Simulation summary

We ran DFT-PBEsol on Hg3 Se1 Te2 [I-4m2] (at 4 GPa) and found that its cell volume per atom is 30.4 Å³ per atom.
Experimentally, PuBr3 (Cmcm) has a formation enthalpy of -187.8 kcal/mol, or -2.036 eV/atom (298 K). When PuBr3 [P63/m] is calculated with DFT-r2SCAN (remark: doubtful: it includes the strain energy of another functional's geometry), the formation energy from the elements is -2.06 eV per atom.
We ran DFT-PBEsol on ordered Mg0.5Zn1.5LaAl2 [P-4m2] and found that its formation energy from the elements is -0.38 eV per atom.
We ran HISS+SOC on orthorhombic perovskite barium metatitanate (+1.8% [001]/[010] shear strain) (remark: doubtful) and found that its reciprocal of the direction-averaged inverse hole effective mass is 1.187 mₑ.
We ran PBEsol+D3(BJ)-ATM on Ga3Al3P4N2 [P3m1] (-2.4% biaxial strain in the (11-20) plane) and found that its cell volume per atom is 16.0 Å³ per atom.
When Ag2 Eu1 Si2 [I4/mmm] is calculated with OFR2, the magnetic moment per atom is 1.35 Bohr magnetons per atom.
We ran DFT-PBEsol on Ag1 Au1 Ga2 La1 [P4/nmm] and found that its cell volume per atom is 20.4 Å³ per atom.
When Ag1 F6 Pt1 [R-3] (at 12 GPa) is calculated with MVS, the N(E) within ~0.2 eV of EF is 0.972 states/eV per atom.